First-principles data

A sheet of PbCl2 (-0.5% uniaxial strain along a shortest lattice vector) was studied in DFT (PBEsol), where its strain energy equals 0.129 meV atom⁻¹ and its uniaxial membrane stress (negative in compression) equals -0.131 N/m.

Within DFT (PBEsol), zinc-blende SiGe (under biaxial strain of +0.5% in the (001) plane) is found to have a strain energy of 0.484 meV atom⁻¹ and a half-trace of the in-plane stress tensor (compression negative) of 0.776 GPa.

trigonal Zn3MgO4 (P3m1, #156) (under biaxial strain of -0.75% in the (10-10) plane) was studied in MACE-MPA-0+D3(BJ) (machine-learned potential), where its strain energy equals 0.744 meV atom⁻¹ and its half-trace of the in-plane stress tensor (compression negative) equals -1.313 GPa.

Within DFT (PBEsol), monoclinic Zn13Fe (C2/m, #12) (under biaxial strain of -0.8% in the (001) plane) (remark: doubtful) is found to have a strain energy of 1.186 meV atom⁻¹.

1T-SnSSe (under biaxial strain of -1.6% in the (0001) plane) was studied in PBE+D3, where its strain energy equals 4.773 meV atom⁻¹ and its half-trace of the in-plane stress tensor (compression negative) equals -2.025 GPa.

Within PET-OMAD-S (machine-learned potential), β-NaFeO2-type ZnGeN2 (under biaxial strain of +1.5% in the (001) plane) is found to have a strain energy of 6.012 meV atom⁻¹ and a half-trace of the in-plane stress tensor (compression negative) of 5.520 GPa.

In3GaSe3S (P3m1) (+0.8% biaxial strain in the (0001) plane) was studied in PET-OMAD-S+D3(BJ) (machine-learned potential), where its strain energy equals 0.906 meV atom⁻¹ and its half-trace of the in-plane stress tensor (compression negative) equals 0.711 GPa.

monoclinic CoMnAs4 (P2/m, #10) (under biaxial strain of +1% in the (001) plane) was studied in SevenNet-0 (machine-learned potential), where its strain energy equals 1.452 meV atom⁻¹ and its half-trace of the in-plane stress tensor (compression negative) equals 1.465 GPa.

Within PET-OMAD-S (machine-learned potential), MnP-type PtGe (-1% strain applied along the [010] axis) is found to have a strain energy of 0.469 meV atom⁻¹ and an axial stress under uniaxial loading (tensile positive) of -0.900 GPa.

trigonal Mg2AsI (P3m1, #156) (under biaxial strain of -2.25% in the (10-10) plane) was studied in DFT (PBE), where its strain energy equals 7.949 meV atom⁻¹ and its half-trace of the in-plane stress tensor (compression negative) equals -2.136 GPa.

trigonal CdMgS2 (P3m1, #156) (+4.5% strain applied along the [11-20] axis) was studied in BLYP, where its strain energy equals 8.236 meV atom⁻¹ and its axial stress under uniaxial loading (tensile positive) equals 2.256 GPa.

A two-dimensional (2D) nanosheet of WAsBr (in-plane εxx = εyy = +0.5%) was studied in rev-vdW-DF2, where its strain energy equals 0.670 meV atom⁻¹ and its average in-plane stress (tensile positive) equals 0.523 N/m.

Within MACE-MPA-0 (machine-learned potential), tetragonal perovskite TiPbO3 (under biaxial strain of -1% in the (110) plane) is found to have a strain energy of 1.498 meV atom⁻¹ and a half-trace of the in-plane stress tensor (compression negative) of -1.674 GPa.

Within DFT-LDA, trigonal InCu2ScO4 (P-3m1, #164) (+2% (0001) biaxial strain, out-of-plane dimension fixed) is found to have a strain energy of 8.330 meV atom⁻¹ and a half-trace of the in-plane stress tensor (compression negative) of 5.387 GPa.

Within PET-MAD-S 1.6 (machine-learned potential), rhombohedral SnGe2Si7 (R3m, #160) (under biaxial strain of +2.25% in the (0001) plane) is found to have a strain energy of 11.15 meV atom⁻¹ and a half-trace of the in-plane stress tensor (compression negative) of 3.531 GPa.

trigonal Cd3SeTe2 (P3m1, #156) (-3.6% strain applied along the [0001] axis) was studied in bond-order (force field), where its strain energy equals 6.248 meV atom⁻¹ and its axial stress under uniaxial loading (tensile positive) equals -1.653 GPa.